Computed values

[r2SCAN meta-GGA] an O vacancy with added H near the interface of amorphous SiO2 on amorphous InGaZnO4, 0.7 Å into the amorphous InGaZnO4 from interface 2 (remark: one site in one model; shallow levels aren't counted; the passivant doesn't stay bonded at the defect; includes a wider rearrangement of the stack; its depth differs with its charge): thermodynamically stable charge state for all Fermi levels in the gap of amorphous InGaZnO₄ = 3 e
[HSE06 hybrid DFT] O vacancy near the amorphous Al₂O₃/amorphous InGaZnO₄ interface, within a-Al₂O₃, 4.2 Å beyond interface 2, first shell of 3 Al (remark: one site in one model; shallow levels aren't counted; a lower structure may be missing): thermodynamically stable charge state for all Fermi levels in the gap of amorphous InGaZnO₄ = 2 e
[r2SCAN meta-GGA] oxygen vacancy with incorporated hydrogen near the interface between amorphous HfO₂ and the amorphous InGaZnO₄ beneath it, a-HfO₂ side of interface 1, d = 1.9 Å (remark: one site in one model; shallow levels aren't counted; the passivant doesn't stay bonded at the defect; includes a wider rearrangement of the stack): thermodynamically stable charge state for all Fermi levels in the gap of amorphous InGaZnO₄ = 3 e